Simulation summary

r2SCAN ΔSCF on r2SCAN+rVV10 geometries predicts that a surface Hf atom (bonded to H and 6 O; 1.3 Å below the adsorbate-free surface's top heavy atom) beside reacted SiH3(NiPr2) (split into C6H16NSi (on O) and H (on Hf)) on bare monoclinic HfO2(-111) (coverage 0.76 per nm²) (remark: its lab check passed, but had no case like this; other products may be lower; less sure for a transition metal in a compound) has a core-level Hf 4f7/2 binding-energy shift (relative to the substrate's own line) of -0.27 eV, an initial-state part of the Hf 4f7/2 shift (relative to the substrate's own line) of -0.27 eV and a final-state (screening) part of the Hf 4f7/2 shift (relative to the substrate's own line) of 0.00 eV.